We ran PBEsol+SOC on VMoSe₃Te (space group P3m1, no. 156) and found that its calculated energy gap is 0.00 eV.

We ran DFT (r2SCAN) on CuAgB2S2Se2 (space group C2) and found that its atomic volume is 16.5 Å^3/atom.